crystal; space group; case; theory; remark; result; experimental value
Zn₅HgS₆; Pm, No. 6; -; DFT (PBEsol); -; effective mass of electrons 0.14 m_e; -
SnGe; P-3m1; neutral Ge interstitial, 36-atom cell, Ge-rich; PET-OMat-S (machine-learned potential); -; formation energy E_f 0.55 eV; -
AgInCl₄; C2/m, No. 12; 2D sheet, 1L nanosheet; PW91; -; valence band maximum below the vacuum level 6.47 eV; -
Zr₂CN(110); P4/mmm, No. 123; 9.3 Å thick layer; RPBE; -; vacuum work function 2.81 eV; -
TaW2Si6; C2/m; Hf substituting for W, 1 in 6; MACE-MPA-0 (machine-learned potential); -; energy of substitution 0.26 eV; -
LiAg₂; P-3m1, No. 164; -; SCAN; -; "N(E) within ~0.2 eV of EF 0.268 states/eV per atom; mean magnitude of the group velocity on the Fermi surface 11.61 10⁵ m/s"; -
titania(010); Pnma, No. 62; 3.8 Å thick layer; DFT-LDA; doubtful: it includes the strain energy of another functional's geometry; surface energy per unit area 0.48 J m-2; TiO2 (rutile, P42/mnm): mean surface energy 2.2 J/m² (anhydrous surface)
MgZnO2; P4/mmm; Cu substituting for Zn, under -1.5% of biaxial strain in the (001) plane, 1 in 8; r2SCAN+D4; -; "total spin moment ms of the cell 1 μB; maximum spin magnetic moment on a single atom 0.630 μB"; -
cotunnite (lead dichloride); -; (010) facet, 4.5 Å thick layer; DFT-LDA; -; EA 4.35 eV; -
CrNiTe₂; Imm2, No. 44; -; DFT (PBE); -; mean atomic volume 20.3 Å3/atom; -
NaNbO3; R3c; N substituting for O, 8.33% N; DFT (PBEsol); -; "total spin moment ms of the cell 1 μB; maximum spin magnetic moment on a single atom 0.510 μB"; -
TiSnS₃Se; P3m1, No. 156; neutral vacant sulfur site (site 2 of 3), (0001) biaxial strain ε = +1.6%, 24-atom cell, relative to the pure elements; PBE+rVV10L; doubtful: it includes the strain energy of another functional's geometry; formation energy E_f 2.52 eV; -
ordered GeS₀.₂₅Se₀.₇₅; Pm, No. 6; -; rev-vdW-DF2; -; "a 4.372 angstrom; lattice constant b 3.842 angstrom; c 10.93 angstrom; angle β between the conventional lattice vectors a and c 90.32 deg"; -
TaVC(11-20); P3m1, No. 156; 4.5 Å thick layer; PW91; -; N(E) within ~0.2 eV of EF 0.934 states/eV per atom; -
CaPd₂As₂(100); I4/mmm, No. 139; 4.3 Å thick layer; DFT-LDA; -; N(E) within ~0.2 eV of EF 0.398 states/eV per atom; -
Ag₅PdSn₂; Pmm2, No. 25; -; r2SCAN meta-GGA; -; N(E) within ~0.4 eV of EF 0.300 states/eV per atom; -
ordered In₀.₅Al₀.₅P₀.₅Sb₀.₅; P-4m2, No. 115; neutral antisite indium on the antimony sublattice, simulation box of 32 atoms; DFT (PBEsol); -; "average outward displacement of the defect's nearest neighbors 0.013 angstrom; largest atomic shift in the host crystal 0.123 angstrom"; -
AsSbCl3I3; P3; sheet, 1 layer; PBE+D3(BJ); doubtful; valence band maximum below the vacuum level 6.80 eV; -
ordered Ta₀.₅Nb₀.₅C; R-3m, No. 166; tungsten replacing tantalum, 1 out of 8; r2SCAN meta-GGA; -; N(E) within ~0.4 eV of EF 0.332 states/eV per atom; -
Sb₆SeTe₈; P1, No. 1; neutral vacant antimony site (site 6 of 6), 30 atoms per supercell, pure elements as reference; DFT (PBE); -; formation energy E_f 1.70 eV; -
ordered SnS₀.₅Se₀.₅; Amm2, No. 38; 2D sheet, N = 2 layers; DFT-LDA; doubtful; reciprocal of the direction-averaged inverse hole effective mass 0.125 m_e; -
PaBr4; I41/amd; neutral Pa interstitial, 30-atom cell; DFT (PBEsol); -; largest atomic shift in the host crystal 0.618 angstrom; -
HgGeCl₆; -; 2D sheet; DFT (PBEsol); -; EA 4.97 eV; -
Cs2InBiCl6; Fm-3m; -; HSE06 hybrid DFT; -; calculated bandgap 1.87 eV; -